Ti4C2GeCd (space group P-6m2, hexagonal) was studied in PBEsol, where its wavenumber of the lowest-lying optical phonon at the Brillouin zone centre (negative if imaginary) equals 75.30 cm⁻¹, its phonon contribution to the basal-plane electrical resistivity at room temperature equals 13.60 uOhm cm, its ρ_ph(300 K) along c equals 61.70 uOhm cm, its λ_e-ph equals 0.225 and its average distance an electron travels between collisions at room temperature equals 9.674 nm.
Within HSE06, Zn4Cd3Se7 (space group R3m, rhombohedral) ((0001) in-plane biaxial strain of -1%) is found to have a wavenumber of the lowest-lying optical phonon at the Brillouin zone centre (negative if imaginary) of 22.30 cm⁻¹.
Cu2O (space group Cmcm) was studied in PBEsol, where its theoretical electronic band gap equals 0.5 eV. In experiments on Cu2O (Pn-3m), the band gap is 2.17 eV.
SrCaNI (space group P-3m1) was studied in LDA, where its volume per atom equals 23 A^3/atom.
Within HISS, Ag3LiO2 (space group Amm2, orthorhombic) is found to have a theoretical electronic band gap of 1.0 eV.
Al3Ni6Ti2Ta (space group Immm, orthorhombic) was studied in PBEsol, where its bulk modulus K equals 188 GPa.
Pb3Co2Mn (space group Cmmm, orthorhombic) was studied in SevenNet-l3i5 (machine-learned potential) (remark: without LO-TO splitting), where its highest-frequency Γ mode without LO–TO splitting equals 182 cm⁻¹.
Within r²SCAN, Sc4Se4TeS (space group C2/m, monoclinic) (remark: doubtful) is found to have an ε(0) of 23.